freestanding Hf₀.₅Zr₀.₅O₂ membrane with (011) faces and 8 cation layers, derived from the polar oIII polymorph (Pca2_1), polarization along c, alternating Hf and Zr planes, 3 O per 37 Å² cell on each surface replaced by 2 F each
functional: r2SCAN+rVV10
remark: not checked against measurements
⟨q_Bader⟩ of cations in cation layer 1 (numbered from the surface that P points to): 2.71 e
⟨q_Bader⟩ of cations in cation layer 2 (numbered from the surface that P points to): 2.71 e
⟨q_Bader⟩ of cations in cation layer 3 (numbered from the surface that P points to): 2.68 e
⟨q_Bader⟩ of cations in cation layer 4 (numbered from the surface that P points to): 2.68 e
⟨q_Bader⟩ of cations in cation layer 5 (numbered from the surface that P points to): 2.67 e
⟨q_Bader⟩ of cations in cation layer 6 (numbered from the surface that P points to): 2.67 e

free-standing (110) slab of monoclinic (P21/c) HfO₂ with 8 cation layers, 38 Å² surface cell, 1 HCl added to each of the top and bottom faces
functional: r2SCAN+rVV10
remark: not checked against measurements
average Bader charge on the cations of cation plane 1, counting inwards from the surface (mean of the two sides): 2.60 e
average Bader charge on the cations of cation plane 2, counting inwards from the surface (mean of the two sides): 2.66 e
average Bader charge on the cations of cation plane 3, counting inwards from the surface (mean of the two sides): 2.65 e
average Bader charge on the cations of cation plane 4, counting inwards from the surface (mean of the two sides): 2.65 e

a free-standing (110) film of 8 cation layers cut from polar orthorhombic (Pca21) ZrO2, polar axis c, with 3 × (O added as a peroxide) on each face per 37 Å² cell
functional: r2SCAN+rVV10
remark: not checked against measurements
average Bader charge on the cations of cation plane 1, counting inwards from the surface (mean of the two sides): 2.61 e
average Bader charge on the cations of cation plane 2, counting inwards from the surface (mean of the two sides): 2.66 e
average Bader charge on the cations of cation plane 3, counting inwards from the surface (mean of the two sides): 2.68 e
average Bader charge on the cations of cation plane 4, counting inwards from the surface (mean of the two sides): 2.68 e